Calculated properties

* ordered BaMo0.5W0.5O4 (No. 13), 2 + 2 superlattice: HSE06 computed VBM–CBM gap 5.75 eV
* Cd2MgSe2Te (No. 44): EV93 computed VBM–CBM gap 1.57 eV
* Hg2SSe2Zn (No. 36): evGW0@r2SCAN computed VBM–CBM gap 0.59 eV
* Al2NbVO8 (F-43m), 1 + 1 superlattice: DD-r2SCANH computed VBM–CBM gap 5.33 eV
* CCoMgRu2 (No. 123): HSE03 computed VBM–CBM gap 0.00 eV
* Au2Cu3Zn3 (No. 59), 2 + 2 superlattice: PBEsol+D3 computed VBM–CBM gap 0.00 eV
* HgSeSn (No. 67): HSE06 computed VBM–CBM gap 0.00 eV
* Cd3MgSe4 (R3m): PBEsol computed VBM–CBM gap 0.80 eV
* Fe2Ga (No. 164): TASK computed VBM–CBM gap 0.00 eV
* MnRh2V (No. 123), 2 + 2 superlattice: PBEsol (remark: not the ground state) computed VBM–CBM gap 0.00 eV
* NiPdSi (No. 129): r2SCAN computed VBM–CBM gap 0.00 eV
* F2OTa (No. 123): LDA computed VBM–CBM gap 0.00 eV
* NdCd (Pm-3m): HISS computed VBM–CBM gap 0.00 eV
* AgCuInSc (No. 216): LDA computed VBM–CBM gap 0.00 eV
* CuO2Tl (No. 194): mTASK computed VBM–CBM gap 0.00 eV
* GeMoSiTaTi2 (No. 6), 2 + 2 superlattice: vdW-DF3-opt2 computed VBM–CBM gap 0.00 eV